DFT results

FeIrRhPd [No. 99], neutral Fe monovacancy, 32-atom cell by PBEsol → D(E) averaged from about 0.4 eV below to about 0.4 eV above E$_{F}$ 1.187 states/eV per atom, spin polarization P close to the Fermi level 1.31 %, total spin magnetic moment of the cell 2.921 Bohr magnetons, maximum local spin moment 2.643 Bohr magnetons
MnFe$_{5}$CoNi$_{5}$ [No. 99], Cu substituting for Ni (site 2 of 5), 10% Cu by r2SCAN (remark: doubtful: it relaxed to a cell whose proportions differ from the given one's by over 8%) → D(E) averaged from about 0.4 eV below to about 0.4 eV above E$_{F}$ 0.661 states/eV per atom, spin polarization P close to the Fermi level -57.83 %, total spin magnetic moment of the cell 46.54 Bohr magnetons, maximum local spin moment 3.540 Bohr magnetons